Calculated properties

When Hf3BN2 in Immm (-0.75% biaxial strain in the (001) plane) is calculated with HSE03, the density of states within about 0.2 eV of the Fermi level is 0.191 states/eV per atom, the energy relative to the unstrained cell is 2.409 meV/atom and the mean in-plane stress, positive in tension is -4.229 GPa.
We ran DFT-PBEsol on K₂SnSTe₂ in P3m1 and found that its density is 4.238 g/cm³, its mean distance to the nearest neighbour is 3.092 Å, its lattice constant a is 4.098 Å, its lattice constant c is 13.04 Å and its mean distance from the K site to its 6 nearest neighbours is 3.410 Å.
We ran DFT-r2SCAN on HfTi₂ in P6/mmm and found that its resistivity times mean free path, ρλ (in the basal plane) is 17.09 10⁻¹⁶ Ω m² and its resistivity times mean free path, ρλ (along c) is 23.38 10⁻¹⁶ Ω m².
We ran PET-OMAD-S (machine-learned potential) on NaLiTa2S4 in P-3m1 and found that its volume is 16 Å³/atom.
We ran mBEEF on RbCdBiF6 in P312 and found that its formation energy is -2.6 eV/atom.
When Ag2Zn2In2Se3S3 in P1 is calculated with DFT-PBEsol (remark: doubtful: it relaxed to a cell whose proportions differ from the given one's by over 8%), the formation energy is -0.5 eV/atom.
When CuPN₂ in I4̄2d is calculated with DFT (LDA), the volume is 9 Å³/atom.
We ran DFT (LDA) on InAl₄N₂P₃ in R3m (+3% biaxial strain parallel to (101̄0)) and found that its energy relative to the unstrained cell is 18.38 meV/atom and its mean in-plane stress, positive in tension is 5.732 GPa.
We ran DFT-PBEsol on Ni₄GeSi in P4mm and found that its formation energy is -0.4 eV/atom.
We ran DFT-PBEsol on GaAl₂PAs₂ in I4̄m2 (+1.2% biaxial strain parallel to (001)) and found that its energy relative to the unstrained cell is 2.137 meV/atom and its mean in-plane stress, positive in tension is 1.342 GPa.
When TaPt in Pmma is calculated with mBEEF, the density of states within about 0.2 eV of the Fermi level is 0.745 states/eV per atom and the mean Fermi velocity is 4.154 10⁵ m/s.
When LaYO3 in P-3m1 is calculated with evGW@r2SCAN, the calculated band gap is 6.2 eV.
We ran HISS on HfNbFe in Imma and found that its lowest optical phonon at the zone centre (negative if imaginary) is 68.67 cm⁻¹.
We ran DFT (LDA) on FeIr₂Rh in I4̄m2 and found that its density of states within about 0.2 eV of the Fermi level is 1.191 states/eV per atom, its mean Fermi velocity is 3.949 10⁵ m/s, its spin polarisation near the Fermi level is -7.61 % and its largest spin moment on one atom is 1.651 μB.
When CsNaHgS2 in I-4m2 is calculated with DFT-r2SCAN (remark: without LO-TO splitting), the highest zone-center phonon frequency is 276 cm-1.
We ran r2SCAN+D3(BJ) on Hg₃Ga₃TeSe₂I₃ in P31m and found that its mean electron effective mass is 0.14 m_e.